Within MS-PBEl, Cr6AlP (Pm-3) is found to have a mean density of states in a window of roughly ±0.4 eV centred on E$_F$ of 0.660 states/eV per atom.
Within DFT-HSE06, a Pt$_\text{Pd}$ center (15-fold site) in V$_3$Pd$_4$ (Cmmm, orthorhombic) (1 out of 16) is found to have a mean density of states in a window of roughly ±0.4 eV centred on E$_F$ of 0.684 states/eV per atom.
A 2D sheet of TaNi$_2$Te$_3$ was studied in v2-sregTM, where its mean density of states in a window of roughly ±0.4 eV centred on E$_F$ equals 0.530 states/eV per atom.
A Zr$_\text{Y}$ (q = 0) center in Y$_2$ScZr$_3$N$_6$ (C2/m, monoclinic) (36 atoms per supercell) was studied in DFT-r2SCAN, where its mean density of states in a window of roughly ±0.4 eV centred on E$_F$ equals 0.231 states/eV per atom.